Calculated properties

crystal & symmetry & case & theory & remark & result \\
\hline
BaZn3Sn4O12 & Im-3 & Al on Zn's site & HSE & - & transition level above valence band (+1/0) 2.95 eV; transition level below conduction band (+1/0) 0.00 eV \\
GaAl$_4$Sb$_5$ & Imm2 & point defect $\mathrm{V_{Al}}$, site 4d at 0 0.4 0.0 & r2SCAN+rVV10 with HSE06 band edges & further charges may be stable & transition level above valence band (+1/-1) 0.34 eV; transition level below conduction band (+1/-1) 1.26 eV; transition level above valence band (-1/-2) 0.75 eV; transition level below conduction band (-1/-2) 0.85 eV; transition level above valence band (-2/-3) 0.84 eV; transition level below conduction band (-2/-3) 0.76 eV \\
sinoite (Si$_2$N$_2$O) & - & point defect $\mathrm{O_{N}}$ & HSE & some electrons of O_N(-3) may be the host's own & transition level above valence band (-1/-3) 6.20 eV; transition level below conduction band (-1/-3) 0.41 eV \\
TiAs$_2$O$_7$ & C2/c & point defect $\mathrm{H_{i}}$ & HSE & - & transition level above valence band (+1/0) 3.91 eV; transition level below conduction band (+1/0) 0.67 eV \\